Simulation summary

Zn$_3$Pt$_4$CaSr$_2$ [P-4m2] was studied in DFT (r2SCAN), where its shortest Pt–Zn distance equals 2.53 Å, its shortest Ca–Pt distance equals 2.77 Å and its shortest Sr–Zn distance equals 3.28 Å.